SrHfN2 (space group P4/nmm) by r2SCAN => mass per unit volume 7.330 g/cm³, mean nearest-neighbor separation 2.165 Å, lattice constant a 4.027 Å, lattice parameter c 8.217 Å, average Sr-site bond length (5 nearest neighbors) 2.789 Å
Ti3Ir2ZnGaAl2 (space group Amm2) by r2SCAN => mass per unit volume 8.772 g/cm³, mean nearest-neighbor separation 2.620 Å, lattice constant a 2.975 Å, unit cell dimension b 12.56 Å, lattice parameter c 7.267 Å, average Zn-site bond length (11 nearest neighbors) 2.695 Å
BaAlSiN3 (space group P2_1) by HSE06 => mass per unit volume 5.130 g/cm³, mean nearest-neighbor separation 1.928 Å, lattice constant a 5.747 Å, unit cell dimension b 5.223 Å, lattice parameter c 5.755 Å, conventional unit cell angle β 118.5 °
NaGeNO (space group Pmmn) by r2SCAN => mass per unit volume 5.117 g/cm³, mean nearest-neighbor separation 2.013 Å, lattice constant a 2.896 Å, unit cell dimension b 4.309 Å, lattice parameter c 6.533 Å, average Na-site bond length (6 nearest neighbors) 2.355 Å
Sr2CaSe3 (space group P-3m1) by r2SCAN => mass per unit volume 4.266 g/cm³, mean nearest-neighbor separation 3.067 Å, lattice constant a 4.361 Å, lattice parameter c 10.69 Å, average Se-site bond length (6 nearest neighbors) 3.085 Å
AgCu2Sn (space group P4mm) by r2SCAN => mass per unit volume 9.030 g/cm³, mean nearest-neighbor separation 2.627 Å, lattice constant a 3.132 Å, lattice parameter c 6.631 Å, average Cu-site bond length (12 nearest neighbors) 2.767 Å
PbSi6C (space group P-42m) by r2SCAN => mass per unit volume 4.255 g/cm³, mean nearest-neighbor separation 2.168 Å, lattice constant a 5.396 Å, lattice parameter c 5.196 Å, average Pb-site bond length (4 nearest neighbors) 2.549 Å
CaAu2SiSTe3 (space group Cm) by r2SCAN => mass per unit volume 6.359 g/cm³, mean nearest-neighbor separation 2.455 Å, lattice constant a 9.633 Å, unit cell dimension b 8.861 Å, lattice parameter c 7.055 Å, conventional unit cell angle β 130.5 °
Sn2Bi2STe4 (space group P-3m1) by r2SCAN+rVV10 => mass per unit volume 6.960 g/cm³, mean nearest-neighbor separation 3.032 Å, lattice constant a 4.350 Å, lattice parameter c 17.44 Å, average Bi-site bond length (6 nearest neighbors) 3.157 Å
Ta2V3Mn (space group R-3m) by r2SCAN => mass per unit volume 10.93 g/cm³, mean nearest-neighbor separation 2.594 Å, lattice constant a 5.017 Å, lattice parameter c 11.91 Å, average Mn-site bond length (6 nearest neighbors) 2.457 Å
Mo2TiSi3 (space group Amm2) by r2SCAN => mass per unit volume 6.318 g/cm³, mean nearest-neighbor separation 2.618 Å, lattice constant a 4.552 Å, unit cell dimension b 4.571 Å, lattice parameter c 8.186 Å, average Ti-site bond length (10 nearest neighbors) 2.677 Å
In4AsP3 (space group Pm-3m), +2% uniaxial strain along [110] by r2SCAN => mass per unit volume 6.058 g/cm³, mean nearest-neighbor separation 2.766 Å, shortest bond length from In to its first coordination sphere 2.766 Å, longest In–neighbour distance in the first coordination sphere 2.788 Å, ⟨ε_⊥⟩ -0.589 %